Calculated properties

Ag₃IrSr₄ (#166) was studied in HISS, where its lowest optical phonon frequency at Γ (imaginary shown as negative) equals 42.95 1/cm.
Within SevenNet-l3i5 (machine-learned potential), AuAlTeSe (P4mm) is found to have a lowest optical phonon frequency at Γ (imaginary shown as negative) of -79.34 1/cm.
Sn₂Cu₂AgAu₂ (#12) was studied in PET-OMAD-S (machine-learned potential), where its lowest optical phonon frequency at Γ (imaginary shown as negative) equals 22.56 1/cm.
Within PBEsol, AgPS₃ (#71) (remark: doubtful: it relaxed to a cell whose proportions differ from the given one's by over 8%) is found to have a lowest optical phonon frequency at Γ (imaginary shown as negative) of -120.7 1/cm, an orientationally averaged electronic relative permittivity εr,∞ of 6.036, a photon energy at which the absorption coefficient reaches 10 μm⁻¹ of 2.294 eV, a spectral reflectance at 589 nm of 24.54 %, a real refractive index (589 nm) of 2.924 and an extinction coefficient at 589 nm of 0.322.
Zn2InSn2 (I4/mmm) was studied in LDA, where its lowest optical phonon frequency at Γ (imaginary shown as negative) equals 56.15 1/cm.
KHBr₂ (#166) was studied in PBEsol, where its lowest optical phonon frequency at Γ (imaginary shown as negative) equals 53.67 1/cm, its orientationally averaged electronic relative permittivity εr,∞ equals 2.404, its polarization-averaged long-wavelength refractive index equals 1.551 and its optical birefringence (extraordinary minus ordinary) equals 0.267.
Au₂Ta₂C (#166) was studied in PBEsol, where its lowest optical phonon frequency at Γ (imaginary shown as negative) equals 61.88 1/cm.
CuAu₃La₄ (#25) was studied in PET-OMat-S (machine-learned potential), where its lowest optical phonon frequency at Γ (imaginary shown as negative) equals 19.32 1/cm.
AlIn₃ScN₅ (#160) was studied in r2SCAN+D3(BJ)-ATM, where its lowest optical phonon frequency at Γ (imaginary shown as negative) equals 54.98 1/cm.
GaMgHf₄N₂ (#187) was studied in PET-OMat-S (machine-learned potential), where its lowest optical phonon frequency at Γ (imaginary shown as negative) equals 43.85 1/cm.
Within SevenNet-0 (machine-learned potential), Ti2Zr2O (P4/mmm) is found to have a lowest optical phonon frequency at Γ (imaginary shown as negative) of 93.93 1/cm.
CdZnTe2 (R3m) (-3% biaxial strain in the (0001) plane) was studied in PBEsol, where its lowest optical phonon frequency at Γ (imaginary shown as negative) equals 32.00 1/cm.
Within PET-OMAD-S (machine-learned potential), MgCd2ZnTe4 (Pmm2) is found to have a lowest optical phonon frequency at Γ (imaginary shown as negative) of 34.58 1/cm.
Within PBEsol, HgGa4As4S (R3m) is found to have a lowest optical phonon frequency at Γ (imaginary shown as negative) of 26.28 1/cm.
WHfSiGe3 (C2) was studied in PET-OMat-S (machine-learned potential), where its lowest optical phonon frequency at Γ (imaginary shown as negative) equals 90.86 1/cm.
ReRu2Sb (I4/mmm) was studied in r2SCAN, where its lowest optical phonon frequency at Γ (imaginary shown as negative) equals 28.65 1/cm.
Within LDA, PdSrBr₆ (#148) is found to have a lowest optical phonon frequency at Γ (imaginary shown as negative) of 40.21 1/cm.
CoW₄Nb₅ (#123) was studied in PBEsol (remark: not the ground state; doubtful), where its lowest optical phonon frequency at Γ (imaginary shown as negative) equals 42.59 1/cm.
Within MACE-MPA-0 (machine-learned potential), Y2Ag2ZrSnS8 (C2/m) is found to have a lowest optical phonon frequency at Γ (imaginary shown as negative) of 41.90 1/cm.
ordered AlAs₀.₈Sb₀.₂ (#82) was studied in PBEsol, where its lowest optical phonon frequency at Γ (imaginary shown as negative) equals 94.37 1/cm, its orientationally averaged electronic relative permittivity εr,∞ equals 10.21 and its polarization-averaged long-wavelength refractive index equals 3.195.
Within LDA, AlInS2 (R3m) is found to have a lowest optical phonon frequency at Γ (imaginary shown as negative) of 43.24 1/cm.
Cd₂Sr₃P₄ (#12) was studied in r2SCAN, where its lowest optical phonon frequency at Γ (imaginary shown as negative) equals 79.14 1/cm.
Within PET-OMat-S (machine-learned potential), Zr₂MgN (#12) (remark: doubtful) is found to have a lowest optical phonon frequency at Γ (imaginary shown as negative) of 135.3 1/cm.
AuBa₂N (#160) was studied in PBEsol, where its lowest optical phonon frequency at Γ (imaginary shown as negative) equals 54.46 1/cm.
Within PET-OMAD-S (machine-learned potential), CdIr₃V₂ (#123) is found to have a lowest optical phonon frequency at Γ (imaginary shown as negative) of 58.40 1/cm.
Within r2SCAN+D3(BJ), CH₄ (#217) (at 0.5 GPa) (remark: doubtful: two programs disagree under rVV10) is found to have a lowest optical phonon frequency at Γ (imaginary shown as negative) of 218.2 1/cm.
Within MACE-MPA-0 (machine-learned potential), Cu2Co2Al7 (C2/m) is found to have a lowest optical phonon frequency at Γ (imaginary shown as negative) of 96.28 1/cm.
Cs₂TeCl₄I₂ (#87) was studied in PBEsol, where its lowest optical phonon frequency at Γ (imaginary shown as negative) equals 12.47 1/cm, its orientationally averaged electronic relative permittivity εr,∞ equals 4.372 and its polarization-averaged long-wavelength refractive index equals 2.091.
PtNi2CuTi4 (P4mm) was studied in PBEsol, where its lowest optical phonon frequency at Γ (imaginary shown as negative) equals 62.23 1/cm.
Cu3BrI2 (Imm2) was studied in r2SCAN, where its lowest optical phonon frequency at Γ (imaginary shown as negative) equals 41.28 1/cm.
tetragonal CHN (#107) (at 1 GPa) was studied in rVV10, where its lowest optical phonon frequency at Γ (imaginary shown as negative) equals 244.0 1/cm.
CoAu7 (Fm-3m) was studied in PBEsol (remark: not the ground state), where its lowest optical phonon frequency at Γ (imaginary shown as negative) equals 39.23 1/cm.